DFT results

According to rev-vdW-DF2//r²SCAN+rVV10, bis(cyclopentadienyl)dimethylhafnium adsorbed on a full inhibitor layer of acetylacetone (enol) (bound by Hacac → C5H7O2* + ½ H2; 2.7 per nm²), less one molecule per cell, on bare (111) face of copper (lateral cell area: 1.48 nm²) (remark: not checked against measurements) has a ΔE_ads for the molecularly adsorbed state (negative = stable) of -0.82 eV.

At the r²SCAN+rVV10 level, MoCl5 adsorbed on a full inhibitor layer of aniline (bound by aniline + OH* → C6H6N* + H2O; 4.9 per nm²), less one molecule per cell, on wurtzite-phase ZnO(0001) hydroxylated to a coverage of 5.6 bridge-bonded OH per nm² (lateral cell area: 1.44 nm²) (remark: not checked against measurements; the adsorbed precursor is ionized, so this holds only at about one per cell; the polar slab has an unscreened field) shows a ΔE_ads for the molecularly adsorbed state (negative = stable) of -0.97 eV.

At the ωB97M-V//r²SCAN+rVV10 level, bis(acetylacetonato)dioxomolybdenum adsorbed on a full inhibitor layer of acetic acid (bound by AcOH + OH* → C2H3O2* + H2O; 5.4 per nm²), less one molecule per cell, on amorphous Al2O3 with 7.2 OH/nm² (lateral cell area: 1.11 nm²) (remark: not checked against measurements; one patch of a glass that a learned potential made; the reference layer relaxed to a lower form; the slab has a lower form) shows a ΔE_ads for the molecularly adsorbed state (negative = stable) of -1.36 eV.

According to rev-vdW-DF2//r²SCAN+rVV10, isopropoxodimethylaluminium adsorbed on a full inhibitor layer of butanethiol (bound by BuSH → C4H9S* + ½ H2; 6.1 per nm²) on bare (110) face of tungsten (lateral cell area: 1.48 nm²) (remark: not checked against measurements) has a ΔE_ads for the molecularly adsorbed state (negative = stable) of -0.33 eV.

At the rev-vdW-DF2//r²SCAN+rVV10 level, HfCl4 adsorbed on a full inhibitor layer of (dimethylamino)trimethylsilane (bound by SiMe3(NMe2) → SiC3H9* + C2H6N*; 0.7 per nm²) on dried amorphous SiO2 with 1.4 × 10¹⁴ free OH/cm² and strained, exposed surface Si (lateral cell area: 1.45 nm²) (remark: not checked against measurements; one patch of a glass that a learned potential made; the slab has a lower form) shows a ΔE_ads for the molecularly adsorbed state (negative = stable) of -0.78 eV.

According to rev-vdW-DF2//r²SCAN+rVV10, H2 adsorbed on hydroxylated monoclinic ZrO2(-111), with 4.5 bridging OH per nm², carrying the product of Ru(chd)(CO)3 → Ru(chd)(CO)2* + CO (lateral cell area: 1.33 nm²) (remark: not checked against measurements) has a ΔE_ads for the molecularly adsorbed state (negative = stable) of -0.10 eV.

At the optB88-vdW//r²SCAN+rVV10 level, bis(cyclopentadienyl)nickel adsorbed on non-crystalline Si3N4 with 4.3 surface NH2 and 4.3 surface NH per square nanometer (lateral cell area: 1.16 nm²) (remark: not checked against measurements; one patch of a glass that a learned potential made; the slab has a lower form) shows a ΔE_ads for the molecularly adsorbed state (negative = stable) of -0.82 eV.

According to r²SCAN+rVV10, H2O adsorbed on a full inhibitor layer of butylphosphonic acid (bound by BuPO3H2 → PC4H10O3* + ½ H2; 4.8 per nm²) on bare (111) face of platinum (lateral cell area: 1.67 nm²) (remark: this method missed its lab check on layers' densities and losses) has a ΔE_ads for the molecularly adsorbed state (negative = stable) of -0.40 eV.

At the HSE06-D3(BJ)//r²SCAN+rVV10 level, diethylzinc adsorbed on a full inhibitor layer of aniline (bound by aniline + OH* → C6H6N* + H2O; 4.2 per nm²) on amorphous HfO2 with 6.7 OH/nm² (lateral cell area: 1.19 nm²) (remark: not checked against measurements; one patch of a glass that a learned potential made) shows a ΔE_ads for the molecularly adsorbed state (negative = stable) of -0.62 eV.

At the rev-vdW-DF2//r²SCAN+rVV10 level, bis(acetylacetonato)dicarbonylruthenium adsorbed on a full inhibitor layer of butanethiol (bound by BuSH → C4H9S* + ½ H2; 5.6 per nm²), less one molecule per cell, on bare TiN(100) (1.78 nm² cell) (remark: not checked against measurements; its electronic state is in doubt; the reference layer relaxed to a lower form) shows a ΔE_ads for the molecularly adsorbed state (negative = stable) of -0.49 eV.

At the optB88-vdW//r²SCAN+rVV10 level, MoCl5 adsorbed on a full inhibitor layer of benzoic acid (bound by PhCOOH → C7H5O2* + ½ H2; 2.0 per nm²) on bare (110) face of molybdenum (lateral cell area: 1.54 nm²) (remark: not checked against measurements) shows a ΔE_ads for the molecularly adsorbed state (negative = stable) of -2.14 eV.

At the rev-vdW-DF2//r²SCAN+rVV10 level, bis(cyclopentadienyl)ruthenium adsorbed on fully OH-covered 4H-SiC(0001) with one OH on each top Si site (lateral cell area: 0.98 nm²) (remark: not checked against measurements; on the hexagonally stacked one of this polytype's two terraces) shows a ΔE_ads for the molecularly adsorbed state (negative = stable) of -0.46 eV.

At the rev-vdW-DF2//r²SCAN+rVV10 level, tris(acetylacetonato)ruthenium adsorbed on bare (0001) face of cobalt (lateral cell area: 1.47 nm²) (remark: this method missed its lab check on desorption; crowded by its periodic images; the adsorbed molecule has a nearly broken bond) shows a ΔE_ads for the molecularly adsorbed state (negative = stable) of -2.29 eV.

At the HSE06-D3(BJ)//r²SCAN+rVV10 level, GeCl4 adsorbed on Si0.5Ge0.5(100)-(2×1), with one H on each dimer atom (1.22 nm² cell) (remark: not checked against measurements; one random arrangement of the alloy) shows a ΔE_ads for the molecularly adsorbed state (negative = stable) of -0.52 eV.

At the optB88-vdW//r²SCAN+rVV10 level, tricarbonyl(trimethylenemethane)ruthenium adsorbed on a full inhibitor layer of butyltrihydroxysilane (bound by Si(nBu)(OH)3 → SiC4H11O3* + ½ H2; 5.1 per nm²) on bare (0001) face of ruthenium (lateral cell area: 1.57 nm²) (remark: not checked against measurements) shows a ΔE_ads for the molecularly adsorbed state (negative = stable) of -0.54 eV.

According to ωB97M-V//r²SCAN+rVV10, MoO2Cl2 adsorbed on a full inhibitor layer of ethanol (bound by EtOH + OH* → C2H5O* + H2O; 3.4 per nm²), less one molecule per cell, on amorphous MoO3 with 4.1 OH per nm² (a model of molybdenum's native oxide) (1.46 nm² cell) (remark: not checked against measurements; one patch of a glass that a learned potential made) has a ΔE_ads for the molecularly adsorbed state (negative = stable) of -0.72 eV.

At the HSE06-D3(BJ)//r²SCAN+rVV10 level, HfCl4 adsorbed on a full inhibitor layer of 3-hexyne (bound by hexyne + H* → C6H11*; 2.8 per nm²), less one molecule per cell, on wurtzite CoO(0001) with 5.7 bridging OH per nm² (a model of native cobalt oxide) (lateral cell area: 1.40 nm²) (remark: not checked against measurements; includes a rearrangement of the surface) shows a ΔE_ads for the molecularly adsorbed state (negative = stable) of -3.36 eV.

According to r²SCAN+rVV10, bis(ethylcyclopentadienyl)ruthenium adsorbed on a full inhibitor layer of (dimethylamino)trimethylsilane (bound by SiMe3(NMe2) → SiC5H14N* + ½ H2; 0.9 per nm²) on bare NiSi(010), in the setting Pnma, whose b is the shortest axis (1.13 nm² cell) (remark: not checked against measurements; the slab has a lower form) has a ΔE_ads for the molecularly adsorbed state (negative = stable) of -1.16 eV.

According to rev-vdW-DF2//r²SCAN+rVV10, tetrakis(ethylmethylamido)hafnium adsorbed on bare W-terminated WC(0001) (lateral cell area: 0.88 nm²) (remark: not checked against measurements; a lower, reacted state exists; crowded by its periodic images) has a ΔE_ads for the molecularly adsorbed state (negative = stable) of -3.56 eV.

According to optB88-vdW//r²SCAN+rVV10, HfCl4 adsorbed on a full inhibitor layer of acetic acid (bound by AcOH → C2H3O2* + ½ H2; 5.2 per nm²) on bare cubic TaN(100), distorted (1.54 nm² cell) (remark: not checked against measurements; its electronic state is in doubt; the ideal slab's distortion is peculiar to this cell) has a ΔE_ads for the molecularly adsorbed state (negative = stable) of -0.44 eV.

At the ωB97M-V//r²SCAN+rVV10 level, tetrakis(ethylmethylamido)hafnium adsorbed on Si(100)(2×1) saturated with one NH2/H pair per dimer (all NH2 on one side of the row) (lateral cell area: 1.18 nm²) (remark: not checked against measurements; crowded by its periodic images) shows a ΔE_ads for the molecularly adsorbed state (negative = stable) of -1.12 eV.

At the optB88-vdW//r²SCAN+rVV10 level, H2 adsorbed on amorphous WO3 with 4.1 OH per nm² (a model of tungsten's native oxide), carrying the product of O-H* + Ru(tmm)(CO)3 → O-Ru(CO)3(tmm·H)* (lateral cell area: 1.46 nm²) (remark: not checked against measurements; one patch of a glass that a learned potential made) shows a ΔE_ads for the molecularly adsorbed state (negative = stable) of -0.10 eV.

According to RPBE//r²SCAN+rVV10, tricarbonyl(trimethylenemethane)ruthenium adsorbed on clean (100) surface of TiC (lateral cell area: 1.21 nm²) (remark: not checked against measurements; a lower, reacted state exists) has a ΔE_ads for the molecularly adsorbed state (negative = stable) of 0.65 eV.